First-principles data

B3LYP-D4/C-PCM run on the aqueous cleavage of the Si-H bond of SiH-H on an edge of a ten-atom cage cut from silicon and capped with H, as on a (100) face (a cluster model of silicon) by F⁻, 3 further explicit waters, etchant at 1 mol/L, associative path (remark: this method missed its lab check) finished: Gibbs energy rise at 25 °C (between the two points that set ωB97M-V's barrier) = 129.5 kJ/mol